Computed values

[SevenNet-l3i5 (machine-learned potential)] rock-salt OSr: energy of formation = -2.73 eV/atom; vs lab value: formation enthalpy -592 kJ/mol (NaCl type, 298 K)
[r2SCAN] Ce2O3 [P-3m1], (0001) surface, 5.9 Å film: net moment = 0.40 μB/atom
[r2SCAN] Al2Cu [P-3m1], (11-20) surface, 5.7 Å film: mean distance to the nearest neighbour = 2.465 Å, distance between the film's outermost nuclei = 4.248 Å, shortest distance between two atoms = 2.431 Å
[PBEsol] SnSi2CGe2 [Imm2], (100) surface, 7.2 Å film: work function = 4.77 eV
[PBEsol] ferroelectric LiO3Ta [R3c], Ru substituting for Ta, 1 in every 8 substituted (remark: doubtful): largest spin moment on one atom = 1.373 μB
[PET-OMat-S (machine-learned potential)] CsCo2As2 [I4/mmm], Cu substituting for Co, 1 in 10: substitution energy = 0.93 eV
[PBE] trigonal C2PdRb2 [P-3m1], (11-20)-oriented surface, film 10.9 angstroms in thickness: electron affinity = 1.34 eV
[PBEsol] hexagonal CrMo2N3 [P-6m2], Sb substituting for Mo, 12.5% Sb-doped: density of states within about 0.4 eV of the Fermi level = 0.645 states/eV per atom
[PET-OMat-S+D3(BJ) (machine-learned potential)] cubic NaSi2 [P4132] (remark: doubtful: the cell isn't fully relaxed): energy of formation = 0.13 eV/atom
[r2SCAN] Hf5Zr2N7 [R-3m]: density of states within about 0.4 eV of the Fermi level = 0.293 states/eV per atom
[r2SCAN] trigonal ordered Sc0.5In0.5N [P3m1]: lattice constant a = 3.546 Å, lattice constant c = 5.485 Å
[MACE-MPA-0+D3(BJ) (machine-learned potential)] monoclinic ordered Sb2Se1.5Te1.5 [Pm], two-dimensional (2D) nanosheet, 1 layer thick: energy of formation = -0.13 eV/atom
[r2SCAN+rVV10] orthorhombic Br2Pb [Pnma], two-dimensional (2D) nanosheet, 2L: hole mass (harmonic mean over directions) = 1.281 m_e
[PBEsol] rhombohedral ordered Hf0.5Zr0.5C [R-3m], neutral Zr vacancy, 28-atom supercell, referenced to the pure elements: defect formation energy = 9.50 eV
[PBE] BN, (110) surface slab, thickness ≈ 9 Å, Al substituted for the outermost B: computed smallest direct gap = 0.184 eV
[PBEsol] HfCoNiSi2 [I-4m2], Cu substituting for Si, 1 in 10: substitution energy = 1.87 eV
[PBEsol] Y3Sc4N7 [R3m]: elastic constant C33 = 389.1 GPa, elastic constant C44 = 143.9 GPa, Poisson's ratio (Hill average) = 0.203
[PBE] monoclinic Co3MoNiV [C2]: density = 8.980 g/cm³, mean distance to the nearest neighbour = 2.517 Å, lattice constant a = 4.405 Å, lattice constant b = 7.698 Å, lattice constant c = 4.408 Å, β of the conventional cell = 108.9 °
[HSE06] AuCu3OS [R3m], (11-20) surface, 9.8 Å film: electron affinity = 4.09 eV
[PBEsol] Sc3InAlN5 [I4mm] (remark: doubtful: the gap is so narrow that the bands may be inverted): mean electron mass = 0.24 m_e
[PBEsol] monoclinic ordered WS1.5Se0.5 [Cm], two-dimensional (2D) nanosheet, 1 layer thick (remark: doubtful): ionization energy = 5.36 eV
[LDA] hexagonal HfScSi [P63/mmc], neutral Hf vacancy, 36-atom supercell, referenced to the pure elements (remark: doubtful: it includes the strain energy of another functional's geometry): defect formation energy = 0.34 eV
[r2SCAN] tetragonal Ag3Al4 [I4/mmm]: density of states within about 0.4 eV of the Fermi level = 0.287 states/eV per atom
[LDA] trigonal LiNbO3, neutral Nb vacancy, cell size N_atoms = 40: net spin moment of the cell = 5 μB, largest spin moment on one atom = 0.811 μB
[r2SCAN] β-AsPd2, Ge substituting for As (site 1 of 2), 16.7% Ge-doped: lattice constant a = 6.688 Å, lattice constant c = 3.616 Å, mean distance from the doped site to its 9 nearest neighbours = 2.624 Å, change in volume per atom = -0.673 %
[PBEsol] SiC [Imm2], neutral C vacancy, under -3% of biaxial strain in the (110) plane, 32-atom cell: mean outward shift of the defect site's first shell of neighbours = -0.058 Å, largest shift of a host atom = 0.139 Å
[vdW-DF2] hexagonal BrPTi2 [P-6m2], (11-20)-oriented surface, film 6.7 angstroms in thickness: work function = 3.67 eV
[r2SCAN] trigonal AlBN2 [P3m1], (11-20)-oriented surface, film 5.7 angstroms in thickness: computed smallest direct gap = 2.859 eV
[HSE06] MoTe2, As substituting for Te in a sheet, 7.14% As-doped (remark: doubtful): work function = 5.19 eV
[MACE-MPA-0 (machine-learned potential)] monoclinic Ir3O8Rh [P2/m], neutral Ir vacancy (site 1 of 2), 24-atom supercell, referenced to the pure elements: defect formation energy = 3.34 eV
[PBEsol] Hf5CN4 [R-3m], neutral Hf vacancy (site 2 of 3), 30-atom cell: density of states within about 0.4 eV of the Fermi level = 0.238 states/eV per atom
[PBE+D3(BJ)] hexagonal S4TaW [P-6m2]: elastic constant C33 = 70.72 GPa, elastic constant C44 = 14.61 GPa